Simulation summary

HSE run on Na2TiO3 (C2/c), (001) surface, 7.5 Å film finished: electron affinity χ = 1.18 eV
r²SCAN run on Co3NiCu10 (No. 5) finished: average volume per atom = 11.4 Å3/atom